Simulation summary

cobalt monoboride (CoB) (Pnma) by PBE (remark: doubtful) → DOS near EF (about ±0.2 eV) 0.210 states/eV per atom
gamma-brass Ir₂Zn₁₁, nickel atom occupying an iridium lattice site (Ni_Ir), 1-in-4 replacement by PBEsol → energy of substitution 0.0 eV
zinc-blende TiC (F-43m), neutral Ti vacancy, 32-atom cell by r2SCAN → net spin magnetisation per cell 2 Bohr magnetons, largest local spin magnetic moment μ_spin 0.192 Bohr magnetons
TaAl (P4/mmm), neutral Al-on-Ta antisite, 32-atom cell by PBEsol → mean outward relaxation of the nearest neighbours around the defect -0.014 Å, max. displacement of host atoms 0.065 Å
ZrCuSiAs (P4/nmm), (100) surface, 7.3 Å film by PBE → avg. NN distance rNN 2.509 Å, height difference between the highest and lowest nuclei in the film 6.059 Å, shortest interatomic distance 2.405 Å
(11-20) Co₂PBr surface (P-6m2), t_film = 8.0 Å by LDA (remark: doubtful: it includes the strain energy of another functional's geometry) → surface energy γ 1.3 J/m²
Pt₂CdIn₃Zn₂ (I4mm) by PBE → DOS near EF (about ±0.4 eV) 0.243 states/eV per atom
YAs, (001) film, about 12 Å thick by r2SCAN → E_vac − EF 3.9 eV
Cu3In2AlO6 (C2/m), (010) surface, 4.8 Å film by PBE → avg. NN distance rNN 1.892 Å, height difference between the highest and lowest nuclei in the film 3.062 Å, shortest interatomic distance 1.828 Å
CuInAlO₄ (R3m) by BLYP → DOS near EF (about ±0.4 eV) 0.307 states/eV per atom, spin polarisation of the electronic states near the Fermi level -63.75 %, largest local spin magnetic moment μ_spin 0.592 Bohr magnetons
RhSn (P213), (001) surface, 10.3 Å film by PBEsol → E_vac − EF 4.5 eV
δ-hafnium nitride by r2SCAN → DOS near EF (about ±0.4 eV) 0.292 states/eV per atom
(11-20) CoFe surface (R-3m), t_film = 7.6 Å by PBE → total magnetic moment per atom 2.2 μ_B/atom
GeSiN₂S (Cm) by PBEsol+D3 → electron effective mass m* 0.52 mₑ
lithium antimonide (Li₃Sb) (P6₃/mmc), (11-20) face, t_film = 11.4 Å by LAK (remark: doubtful: it includes the strain energy of another functional's geometry) → surface energy γ 0.6 J/m²
Sc₂Al (P6₃/mmc) by PET-MAD-S 1.6 (machine-learned potential) → formation energy from the elements -0.4 eV atom⁻¹